First-principles data

B1 magnesium oxide, Zn-for-Mg substitution, charge +1, spin 1/2, about D2h symmetry, nucleus: Mg with 6 O at 2.07 to 2.13 Å, 2.13 Å from the atom with the most spin, mean of 4 alike by r2SCAN on HSE06 geometries (remark: the isotropic part lacks core polarization) -> ²⁵Mg isotropic hyperfine coupling constant 0.96 MHz, ²⁵Mg axial hyperfine parameter b (A∥ = a + 2b) 0.05 MHz